Calculated properties

Ca2SbS (space group R-3m), 121Sb Mössbauer spectrum by r2SCAN+rVV10 → isomeric shift of Sb referred to InSb -0.13 mm/s, quadrupolar coupling constant at the Sb nucleus 13.02 mm/s, main component Vzz of the EFG tensor at Sb -29.7 ×10²¹ V/m², EFG asymmetry parameter η at the Sb site 0.00
rhombohedral Tl2GeTe3O12 (space group R-3m) by r²SCAN → splitting of the top two valence bands 0.01 eV
GaGeAsS (space group P3m1) by r2SCAN+rVV10 → bulk modulus K 34 GPa
TiTaSnC (space group P-6m2) by r²SCAN → ε2^inter(3 eV) 15, ε2^inter(5 eV) 13
HfNi6Si4 (space group P-6m2) by r²SCAN → main component Vzz of the EFG tensor at Hf -13.8 ×10²¹ V/m², EFG asymmetry parameter η at the Hf site 0.00, Hf quadrupolar coupling constant CQ (absolute value) 1125 MHz, maximum hafnium nuclear quadrupole resonance (NQR) frequency 241 MHz
triclinic RbPdHBr6 (space group P-1) by r²SCAN → r2SCAN gap without SOC 0.69 eV
monoclinic CsBePuSe3 (space group P21/m) by r2SCAN+rVV10 → saturation magnetization 0.32 T
La2Ta2O5Se2 (space group I4/mmm) by r²SCAN (remark: metallic, and in good metals electrons carry most of the heat) → K/G 1.91, longitudinal speed of sound 4.86 km s⁻¹, shear wave velocity 2.70 km s⁻¹, average elastic wave velocity vm 3.00 km s⁻¹, Debye temperature 342 K, κph,min 0.84 W/(m K)
Ba3Ti2VO9 (space group C2/m) by r2SCAN+U → me* 1.00 m_e
orthorhombic V2WGe6 (space group C222) by r²SCAN → DOS at the Fermi level 0.25 per eV per atom
monoclinic Tl2Hg2UI6 (space group C2/m) by r2SCAN+rVV10 → V/N 42.5 Å³ per atom
HfGa3 (space group I4/mmm) by r²SCAN → electron occupation of the 5d subshell per hafnium atom 3.4, occupied Hf 5d band center relative to the Fermi level -2.92 eV, electron occupation of the 4s subshell per gallium atom 1.0, occupied Ga 4s band center relative to the Fermi level -6.81 eV, electron occupation of the 4p subshell per gallium atom 2.0, occupied Ga 4p band center relative to the Fermi level -4.24 eV